Calculated properties

Q: What does r2SCAN+rVV10 with HSE06 band edges give for Co_Bi in rhombohedral Bi2Te3 (growth conditions chosen to minimise the dopant's formation energy, chemical potentials of 0 eV (Co) and -0.21 eV (Bi) referenced to the elements) (remark: not checked against measurements)?
A: The formation energy at the VBM for charge state 0 is 1.38 eV, the formation energy at the VBM for charge state -1 is 1.59 eV, the formation energy at the VBM for charge state -2 is 2.30 eV and the defect formation energy at mid-gap is 1.17 eV.

Task: estimate the r2SCAN with HSE06 band edges result for H_i in inverse spinel Zn2SnO4 (P4_122) (at the chemical-potential limit giving the lowest formation energy, Δμ(H) = -0.71 eV (elemental reference)) (remark: a lower state may be missing; not checked against measurements).
Answer: formation energy at the VBM for charge state +1 -1.74 eV and defect formation energy at mid-gap -0.10 eV